First-principles data

formula; space group; case; method; density of states within about 0.4 eV of the Fermi energy [states/eV per atom]
orthorhombic Ag6SnSb; Pmm2, #25; Zn at the Sn position (Zn(Sn)), sublattice concentration 1/4; r2SCAN; 0.260